- amorphous In-Ga-O with In:Ga = 1:5, O atom (of a hydroxyl; neighbours Ga at 1.83 Å (which has 4 O), Ga at 2.16 Å (4 O); H at 0.976 Å; 0.98 Å from the defect) at an O vacancy holding two H (charge +2; as one H on metal and a hydroxyl; the missing O was bonded to 3 Ga; nearest metals Ga at 2.0 Å, Ga at 2.2 Å, Ga at 2.6 Å, Ga at 3.2 Å and Ga at 3.4 Å): HSE06 ΔSCF on r²SCAN geometries (remark: a learned potential made the glass; without the cell's charged background, about 0.2 eV higher per unit of positive charge) ΔE_B(O 1s) with respect to the pristine-film O average 0.77 eV
- a-InGaZnO₄ obtained at a quenching rate of 270 K ps⁻¹, O atom (neighbours Zn at 1.87 Å (which has 3 O), Ga at 1.94 Å (5 O), In at 2.18 Å (6 O), Ga at 2.20 Å (5 O); 2.79 Å from the defect) at an O vacancy (charge +2; the missing O was bonded to 1 Ga and 2 Zn; nearest metals Zn at 2.2 Å, Zn at 2.4 Å, Ga at 2.5 Å, Ga at 2.7 Å and Ga at 2.7 Å): LAK ΔSCF on r²SCAN geometries (remark: not checked against measurements; a learned potential made the glass; includes a lasting rearrangement of the glass; without the cell's charged background, about 0.2 eV higher per unit of positive charge) ΔE_B(O 1s) with respect to the pristine-film O average 0.47 eV